Simulation summary

Calculations on rhodium tin tungsten oxide (RhSn7W8O32) (C2, No. 5) with r2SCAN yield a ρ of 7.37 g/cc, a formation energy ΔEcp relative to the most competing phases of 100 meV atom⁻¹ and a cohesive energy of the solid of 5.76 eV per atom.

With LDA, we obtain for Hg4CdSe5 (I-4m2) a ρ of 7.85 g/cc and a density of states at the Fermi energy of 0.01 per eV per atom.

With r²SCAN+rVV10, we obtain for Sc3GeSe2 (Immm, No. 71) a ρ of 4.95 g/cc, a formation energy ΔEcp relative to the most competing phases of -19 meV atom⁻¹, a cohesive energy of the solid of 5.31 eV per atom and a density of states at the Fermi energy of 0.31 per eV per atom.

With r2SCAN, we obtain for indium aluminum nitride (InAl3N4) (Cm, No. 8) a ρ of 4.50 g/cc, a formation energy ΔEcp relative to the most competing phases of 85 meV atom⁻¹ and a cohesive energy of the solid of 5.20 eV per atom.

With r2SCAN, we obtain for Co3S4 (Fd-3m) a ρ of 4.80 g/cc, a formation energy ΔEcp relative to the most competing phases of -43 meV atom⁻¹ and a cohesive energy of the solid of 4.23 eV per atom. When it is measured, the density is 4.8772 g/cm³ (linnaeite, spinel type, 298 K, X-ray diffraction).

With r²SCAN+rVV10, we obtain for mercury cadmium sulfide (HgCd2S3) (Cc, No. 9) a ρ of 5.72 g/cc, a formation energy ΔEcp relative to the most competing phases of 18 meV atom⁻¹ and a cohesive energy of the solid of 2.69 eV per atom.

With r²SCAN+rVV10, we obtain for Ac4GeTe3 (Cmmm, No. 65) a ρ of 7.67 g/cc, a formation energy ΔEcp relative to the most competing phases of 4 meV atom⁻¹, a cohesive energy of the solid of 5.00 eV per atom and a density of states at the Fermi energy of 0.39 per eV per atom.

Calculations on intermetallic PtBe5 (F-43m, No. 216) with r2SCAN yield a ρ of 7.53 g/cc and a cohesive energy of the solid of 4.60 eV per atom.

Calculations on Ag2CdSiTe4 (I-4, No. 82) with r2SCAN yield a ρ of 5.69 g/cc, a formation energy ΔEcp relative to the most competing phases of -2 meV atom⁻¹ and a cohesive energy of the solid of 2.80 eV per atom.

Calculations on ullmannite-type BiIrS with r²SCAN+rVV10 yield a ρ of 12.30 g/cc, a formation energy ΔEcp relative to the most competing phases of -44 meV atom⁻¹ and a cohesive energy of the solid of 4.77 eV per atom. When it is measured, the density is 12.41 g/cm³ (pyrite type, 298 K, ordered, X-ray density).

Calculations on Bi2HgSe4 (C2/m) with r²SCAN+rVV10 yield a ρ of 7.81 g/cc, a formation energy ΔEcp relative to the most competing phases of -6 meV atom⁻¹ and a cohesive energy of the solid of 2.77 eV per atom.

Calculations on BaGeTeO6 (P-6c2, No. 188) with r2SCAN yield a ρ of 5.46 g/cc, a formation energy ΔEcp relative to the most competing phases of -58 meV atom⁻¹ and a cohesive energy of the solid of 4.77 eV per atom.

With r2SCAN, we obtain for La2InO2 (I4/mmm) a ρ of 5.93 g/cc, a formation energy ΔEcp relative to the most competing phases of 20 meV atom⁻¹ and a cohesive energy of the solid of 5.85 eV per atom.

With r2SCAN, we obtain for intermetallic Mg14AgIn (P4/mmm, No. 123) a ρ of 2.67 g/cc, a formation energy ΔEcp relative to the most competing phases of 34 meV atom⁻¹, a cohesive energy of the solid of 1.85 eV per atom and a density of states at the Fermi energy of 0.36 per eV per atom.

Calculations on Nb2Te2S (P2_1/m, No. 11) with r²SCAN+rVV10 yield a ρ of 6.94 g/cc, a formation energy ΔEcp relative to the most competing phases of 31 meV atom⁻¹, a cohesive energy of the solid of 5.12 eV per atom and a density of states at the Fermi energy of 0.37 per eV per atom.

Calculations on intermetallic LuNi5Sn (Pnma, No. 62) with r²SCAN+rVV10 yield a ρ of 10.30 g/cc, a formation energy ΔEcp relative to the most competing phases of -8 meV atom⁻¹, a cohesive energy of the solid of 5.00 eV per atom and a density of states at the Fermi energy of 0.82 per eV per atom.